DFT results

We ran r2SCAN meta-GGA on BaMg3GeN4 (Cm) and found that its Ba a-axis RMS displacement at 298 K is 0.083 Å, its RMS atomic displacement (Ba, b axis, 298 K) is 0.079 Å, its u_rms,∥c(Ba, 298 K) is 0.085 Å, its Mg a-axis RMS displacement at 298 K is 0.076 Å, its RMS atomic displacement (Mg, b axis, 298 K) is 0.070 Å and its u_rms,∥c(Mg, 298 K) is 0.078 Å.